DFT results

Within PET-OMat-S (machine-learned potential), Ga$_3$Al$_3$Sb$_5$P (space group P3m1) is found to have a cell volume per atom of 28.6 Å³/atom.